Computed values

crystal, symmetry, theory, calculated bandgap [eV]
KNaBeGeBr6, R3, HSE06, 4.60